{"compound": "amorphous HfO2 film surface with an areal OH density of 6.7/nm²", "system": "reaction [C4H9S]* + LaCp3 → C5H5* + [C4H9S]La(C5H5)2* (LaCp3 = tris(cyclopentadienyl)lanthanum) at a full inhibitor layer of butanethiol (bound by BuSH + OH* → C4H9S* + H2O; 3.3 per nm²), lateral cell area: 1.19 nm²", "method": "optB88-vdW//r²SCAN+rVV10", "remark": "not checked against measurements; one patch of a glass that a learned potential made", "reaction energy to the fully separated products, referenced to the separated reactants [eV]": 1.78}
{"compound": "bare TiN(100)", "system": "reaction [C4H7O2]* + Mo(CO)6 → [C4H7O2]Mo(CO)5* + CO at a full inhibitor layer of butanoic acid (bound by nPrCOOH → C4H7O2* + ½ H2; 5.6 per nm²), less one molecule per cell,, 1.78 nm² cell", "method": "rev-vdW-DF2//r²SCAN+rVV10", "remark": "not checked against measurements; other bonds change too", "energy of the adsorbed products relative to the separated reactants [eV]": 1.33}